{"compound": "ordered Hg0.75Zn0.25Te", "space_group": "Pc", "method": "r2SCAN meta-GGA", "calculated band gap [eV]": 0.00}
{"compound": "Sc3Pt2Ag", "space_group": "P4/mmm", "method": "mBEEF", "calculated band gap [eV]": 0.00}
{"compound": "alpha-KrF2", "space_group": "I4/mmm", "system": "at 1.5 GPa", "method": "HSE06+D3", "calculated band gap [eV]": 5.27}
{"compound": "SrPtAl2", "space_group": "P21/m", "method": "DFT (PBEsol)", "calculated band gap [eV]": 0.00}
{"compound": "AgCu4NiSn2", "space_group": "Pm", "system": "biaxially strained by +2% in the (010) plane, cell otherwise fixed", "method": "r2SCAN meta-GGA", "calculated band gap [eV]": 0.00}
{"compound": "Sr3In2O6", "space_group": "I4/mmm", "system": "+0.75% (001) biaxial strain", "method": "HSE06 hybrid DFT", "calculated band gap [eV]": 2.16}
{"compound": "Ir3Mg4", "space_group": "R-3m", "system": "with the lattice vectors of Ir3In4", "method": "HSE06 hybrid DFT", "calculated band gap [eV]": 0.00}
{"compound": "Gd2S2Te", "space_group": "P-3m1", "method": "CAM-B3LYP", "calculated band gap [eV]": 4.82}
{"compound": "InAlAs2", "space_group": "P3m1", "method": "GW (G0W0@HSE06)", "calculated band gap [eV]": 1.67}
{"compound": "NbCr3Al2C2", "space_group": "P3m1", "system": "-3% (0001) biaxial strain", "method": "HSE06 hybrid DFT", "calculated band gap [eV]": 0.00}
{"compound": "CoTeMoO6", "space_group": "P21212", "method": "r2SCAN+rVV10", "remark": "not the ground state", "calculated band gap [eV]": 1.57}
{"compound": "Hf4ZrSSe9", "space_group": "P3m1", "method": "HSE06+D3(BJ)", "calculated band gap [eV]": 0.81}
{"compound": "RuCo3NiAg3", "space_group": "P1", "system": "P1-ordered, unlike-pair fraction 47%", "method": "r2SCAN meta-GGA", "calculated band gap [eV]": 0.00}
{"compound": "U2N2Te", "space_group": "I4/mmm", "system": "applied [100]–[001] shear of +5.4%", "method": "HSE06 hybrid DFT", "remark": "doubtful", "calculated band gap [eV]": 0.33}
{"compound": "K2CaTiSe4", "space_group": "P-1", "system": "P-1 configuration", "method": "r2SCAN0", "calculated band gap [eV]": 2.77}
{"compound": "Sr2Cu2HfSe5", "space_group": "C2/m", "method": "WC", "remark": "doubtful: the gap is so narrow that the bands may be crossed or inverted", "calculated band gap [eV]": 0.09}
{"compound": "CSe2", "space_group": "P42/mnm", "system": "at 4.5 GPa", "method": "r2SCAN+rVV10", "calculated band gap [eV]": 1.29}
{"compound": "W8Pt", "space_group": "I4/mmm", "system": "at 8 GPa", "method": "LAK", "calculated band gap [eV]": 0.00}
{"compound": "orthorhombic BaSi2", "system": "+3.6% (100) biaxial strain", "experiment": "unstrained BaSi2 (Pnma): band gap 1.3 eV", "method": "r2SCANh", "calculated band gap [eV]": 1.44}
{"compound": "Hf4TeSe3", "space_group": "C2", "system": "+0.8% biaxial strain in the (010) plane", "method": "HSE06 hybrid DFT", "calculated band gap [eV]": 0.00}
{"compound": "MgCu2SiSSe3", "space_group": "P1", "system": "P1-ordered, unlike-pair fraction 67%", "method": "HSEsol", "calculated band gap [eV]": 2.30}
{"compound": "CN2OSe2", "space_group": "P212121", "system": "at 1 GPa", "method": "SCAN", "calculated band gap [eV]": 1.13}
{"compound": "SnGe5Se5Te", "space_group": "P2/m", "system": "at 3 GPa", "method": "WC", "calculated band gap [eV]": 0.00}
{"compound": "BeTe", "space_group": "F-43m", "system": "-1.2% uniaxial strain along [110]", "experiment": "unstrained BeTe (F-43m): band gap 2.8 eV (indirect)", "method": "M08-SO", "calculated band gap [eV]": 4.18}